First-principles data

1. amorphous Al$_2$O$_3$ with 7.2 F atoms/nm², Cl atom (bonded to 2 Al of the surface) of reacted HfCl4 (split into Cl3Hf (on F and O) and Cl (on Al)), coverage 0.90 per nm²: r2SCAN+rVV10 (remark: one small patch, and a learned potential made the glass; the surface is metastable, as it has a lower form; other products may be lower) shortest bond length Cl-Al (to the surface) 2.25 Å, longest bond length Cl-Al (to the surface) 2.46 Å, height above the adsorbate-free surface's top heavy atom -1.3 Å
2. dried amorphous SiO2, with strained, exposed Si and 1.4 free OH per nm², C atom (in C8H11O2Si; bonded to H and 2 C; one of 5 alike) of reacted SiPh(OMe)3 (split into C8H11O2Si (on O) and CH3O (on Si)), coverage 0.69 per nm²: PBEsol ΔSCF on r2SCAN+rVV10 geometries (remark: its lab check passed, but had no case like this; one small patch, and a learned potential made the glass; the surface is metastable, as it has a lower form; other products may be lower) core-level C 1s binding energy (from the vacuum level of the adsorbate-free surface, calibrated to one measured line) 289.60 eV